Computed values

shorted TiN/PbTiO3/TiN ferroelectric capacitor (tetragonal P4mm film, all layers (001)-oriented), 17 cation planes thick, ending in PbO, rock-salt TiN strained to fit the film, abrupt single-domain model, at the interface that the polarization points away from by r2SCAN+rVV10 (remark: not checked against measurements; the electrode is strained by up to 8.1%) -> height of the first electrode layer above the film's outermost cations 2.96 angstrom, out-of-plane buckling of the electrode's atomic layer adjacent to the film 0.92 angstrom, Bader charge per unit area of the electrode half nearer the interface 3.27 e/nm², average net Bader charge of the outermost O in the film -1.21 e, signed distance from the film's outermost cation plane to its outermost oxygen atom (outward positive) 0.63 angstrom
zero-bias (short-circuit) wurtzite AlN(0001) capacitor with two SrO-terminated SrRuO3(001) contacts, 8 cation planes thick, cubic perovskite SrRuO3 strained to fit the film, abrupt single-domain model, at the interface that the polarization points toward by r2SCAN+rVV10 (remark: not checked against measurements; an electrode reconstructed) -> height of the first electrode layer above the film's outermost cations 2.44 angstrom, out-of-plane buckling of the electrode's atomic layer adjacent to the film 1.64 angstrom, Bader charge per unit area of the electrode half nearer the interface -4.76 e/nm², average net Bader charge of the outermost N in the film -2.39 e, signed distance from the film's outermost cation plane to its outermost nitrogen atom (outward positive) -0.19 angstrom